Computed values

| Formula | Functional | Remark | Result |
|---|---|---|---|
| amorphous Si24As7Se69 | r2SCAN with HSE06's shift | a learned potential made the glass; this method failed a lab check: Tauc gap, between like materials | theoretical Tauc gap 2.303 eV |
| Te₀.₇₆P₀.₁₃Se₀.₁₁ glass | r2SCAN+rVV10 | a learned potential made the glass; this method failed its lab check; its conductivities tend to be low | Allen-Feldman thermal conductivity (100 K) 0.131 W/(m K); Allen-Feldman thermal conductivity (150 K) 0.135 W/(m K); Allen-Feldman thermal conductivity (200 K) 0.136 W/(m K); Allen-Feldman thermal conductivity (250 K) 0.137 W/(m K); Allen-Feldman thermal conductivity (400 K) 0.138 W/(m K); Allen-Feldman thermal conductivity (500 K) 0.138 W/(m K) |